HSE06+D3 predicts that PNO2F6 [C2/m, monoclinic] (under 2 GPa pressure) has a mean atomic volume of 11.2 Å3/atom.
PET-OMat-S (machine-learned potential) predicts that HfCu4Al3 [P4/mmm, tetragonal] has a stiffness matrix element C44 of 73.48 GPa, a Hill-averaged Poisson ratio of 0.318, an isotropic aggregate VP of 5.082 km/s, a polycrystalline shear wave velocity of 2.625 km/s and a Debye temperature ΘD from the average sound velocity of 361.5 K.
vdW-DF3-opt2 gives wurtzite zinc monosulfide [P63mc, hexagonal] (sheared by +6.75% between the [1-100] and [0001] axes) a lowest optical phonon frequency at Γ (imaginary shown as negative) of 66.56 cm⁻¹.
PET-OMat-S (machine-learned potential) predicts that V7Al [Cmmm, orthorhombic] has a Voigt–Reuss–Hill shear modulus of 34.98 GPa, a modulus of elasticity (Hill average) of 97.80 GPa, a Hill-averaged Poisson ratio of 0.398, an isotropic aggregate VP of 5.951 km/s, a polycrystalline shear wave velocity of 2.450 km/s and a Debye temperature ΘD from the average sound velocity of 345.3 K.
PBEsol gives rubidium tellurate [I4/mmm, tetragonal] a formation energy from the elements of -1.45 eV per atom.
B3PW91 predicts that ordered BaS0.25Se0.75 [R-3m, rhombohedral] has a computed Eg^dir of 3.532 eV.
rMS-RPBEl gives Ga3SbTe2 [P-3m1] a computed band gap of 0.00 eV.
PBEsol gives Nb3Cu2 [I4/mmm, tetragonal] (remark: doubtful) an intraband plasma frequency ωp (E ∥ c) of 4.539 eV.
SevenNet-l3i5 (machine-learned potential) predicts that NbZn2 [Immm] (on the lattice of NbPd2) has a lowest optical phonon frequency at Γ (imaginary shown as negative) of 100.2 cm⁻¹.
HISS+SOC predicts that ordered Cd0.2Zn0.8S0.8Se0.2 [Imm2, orthorhombic] has a computed band gap of 3.07 eV.
LAK gives D03-ordered triiron aluminide ((111) plane strained biaxially by +3.6%) a mean atomic volume of 13.6 Å3/atom.
HSE06 gives ordered Ti0.5Hf0.5S0.5Se1.5 [P3m1, trigonal] (under 1.5 GPa pressure) (remark: doubtful) a computed Eg^dir of 0.729 eV.